Computed values

At the GGA-PBEsol level, the (112̄0) facet of Sc₂SbTe in R3̄m, no. 166 (4.1 Å film) shows a work function of 3.69 eV.